Simulation summary

r²SCAN run on MnRu4Ga3 in I4/mmm, 99Ru Mössbauer parameters finished: isomer shift against Ru metal (Ru) = -0.47 mm/s, quadrupole coupling (Ru) = 0.12 mm/s
r²SCAN run on RuPd7 in Fm-3m, 99Ru Mössbauer parameters finished: isomer shift against Ru metal (Ru) = -0.27 mm/s, quadrupole coupling (Ru) = 0.09 mm/s, field gradient Vzz (Ru) = 1.13 ×10²¹ V/m², field gradient's asymmetry (Ru) = 0.00
r²SCAN run on Y2RuAg in Fm-3m, 99Ru Mössbauer parameters finished: isomer shift against Ru metal (Ru) = 0.04 mm/s, quadrupole coupling (Ru) = 0.00 mm/s
r²SCAN run on La2CoRu in P21/m, 99Ru Mössbauer spectrum finished: isomer shift against Ru metal (Ru) = 0.22 mm/s, quadrupole coupling (Ru) = 0.55 mm/s, field gradient Vzz (Ru) = 7.12 ×10²¹ V/m², field gradient's asymmetry (Ru) = 0.91
r²SCAN run on ScZrRu in Ima2, 99Ru Mössbauer parameters finished: isomer shift against Ru metal (Ru) = 0.28 mm/s, quadrupole coupling (Ru) = -1.27 mm/s, field gradient Vzz (Ru) = -16.4 ×10²¹ V/m², field gradient's asymmetry (Ru) = 0.04
r2SCAN+rVV10 run on TaRu2Te6 in C2/m, 99Ru Mössbauer parameters finished: isomer shift against Ru metal (Ru) = -0.53 mm/s, quadrupole coupling (Ru) = 0.37 mm/s, field gradient Vzz (Ru) = 4.72 ×10²¹ V/m², field gradient's asymmetry (Ru) = 0.41
r²SCAN run on Cr2Ru2N in R-3m, 99Ru Mössbauer parameters finished: isomer shift against Ru metal (Ru) = 0.02 mm/s, quadrupole coupling (Ru) = 0.07 mm/s, field gradient Vzz (Ru) = 0.97 ×10²¹ V/m², field gradient's asymmetry (Ru) = 0.95
r²SCAN run on Ra2CdRuO6 in Fm-3m, 99Ru Mössbauer parameters finished: isomer shift against Ru metal (Ru) = 0.25 mm/s, quadrupole coupling (Ru) = -0.54 mm/s, field gradient Vzz (Ru) = -6.91 ×10²¹ V/m², field gradient's asymmetry (Ru) = 0.00
r²SCAN run on ScCoRu2C in P4/mmm, 99Ru Mössbauer parameters finished: isomer shift against Ru metal (Ru) = -0.28 mm/s, quadrupole coupling (Ru) = 0.54 mm/s, field gradient Vzz (Ru) = 6.98 ×10²¹ V/m², field gradient's asymmetry (Ru) = 0.90
r²SCAN run on Sr2RuZn6 in P-3m1, 99Ru Mössbauer parameters finished: isomer shift against Ru metal (Ru) = -0.41 mm/s, quadrupole coupling (Ru) = 0.04 mm/s, field gradient Vzz (Ru) = 0.57 ×10²¹ V/m², field gradient's asymmetry (Ru) = 0.00
r²SCAN run on RuRhPt in Pmmn, 99Ru Mössbauer parameters finished: isomer shift against Ru metal (Ru) = -0.14 mm/s, quadrupole coupling (Ru) = 0.13 mm/s, field gradient Vzz (Ru) = 1.63 ×10²¹ V/m², field gradient's asymmetry (Ru) = 0.75
r²SCAN run on Ru2VGe in P4/mmm, 99Ru Mössbauer parameters finished: isomer shift against Ru metal (Ru) = -0.38 mm/s, quadrupole coupling (Ru) = -0.14 mm/s, field gradient Vzz (Ru) = -1.79 ×10²¹ V/m², field gradient's asymmetry (Ru) = 0.69